DFT-r2SCAN predicts that Li14P2N6O3 (P-3) (+2.4% biaxial strain in the (0001) plane, other dimensions held) has an avg. NN distance rNN of 1.877 Å, a shortest O nearest-neighbour distance of 1.755 Å and a maximum distance from O to its first-shell neighbors of 2.031 Å.
WC gives HfTiGe₂O₈ (I4̄) (-1.6% biaxial strain in the (001) plane) an energy relative to the unstrained structure of 8.269 meV/atom and a ⟨σ∥⟩ (tension positive) of -8.375 GPa.
DFT-HSE06 gives FeZn₂Al₆ (P6̄2m) (+1% biaxial strain in the (0001) plane) a density of electronic states g(E) within roughly 0.2 eV on either side of the Fermi level of 0.285 states/eV per atom.
MS2 predicts that YAlGeO₅ (Pbam) (+1.5% biaxial strain in the (010) plane) has a calculated band gap Eg of 4.34 eV.
DFT (LDA) predicts that Sr4Cu4TeSSe4 (P-1) (remark: doubtful: it includes the strain energy of another functional's geometry) has a formation energy from the elements of -1.10 eV atom⁻¹.
DFT-PBEsol predicts that LiLa₂FeO₆ (R3̄) (-1.5% uniaxial strain along [0001]) (remark: not the ground state) has a net spin moment of 0.30 μ_B/atom.
r2SCAN+rVV10 predicts that Nb₄WSe₁₀ (R3m) (+3% biaxial strain in the (0001) plane) has a density of electronic states g(E) within roughly 0.4 eV on either side of the Fermi level of 0.611 states/eV per atom, an energy relative to the unstrained structure of 23.64 meV/atom and a ⟨σ∥⟩ (tension positive) of 5.644 GPa.
PET-OMAD-S (machine-learned potential) predicts that MgPb₂ZnS₄ (I4̄) (at 4 GPa) has an atomic volume of 21.2 A^3/atom.
PBEsol+D3(BJ) predicts that Li₅NCl₂ (Immm) has a calculated band gap Eg of 2.42 eV.
DFT-r2SCAN predicts that PbAuBiSe₃ (P2₁/m) has a density of electronic states g(E) within roughly 0.4 eV on either side of the Fermi level of 0.224 states/eV per atom.
vdW-DF-cx predicts that pyrite-type iridium dioxide has a density of electronic states g(E) within roughly 0.4 eV on either side of the Fermi level of 0.619 states/eV per atom.
mBJ predicts that La₂FeAlO₆ (C2/m) has a net spin moment of 0.50 μ_B/atom.